Calculated properties

With DFT-PBEsol, we obtain for a (100) thin film of YbCuSb2 (about 13 Å thick, with Y for the outermost Yb) a WF of 4.08 eV.

Calculations on Cd4HgO5(100) (space group No. 12) (14.4 Å film) with DFT-PBEsol yield a WF of 4.74 eV.

With HISS, we obtain for a (110) thin film of Hf5RuRh4 (about 9 Å thick) a WF of 4.21 eV.

With DFT-PBEsol, we obtain for the (001) surface of Au3Ga2Al (space group Pmmn) (15.7 Å film) a WF of 4.31 eV.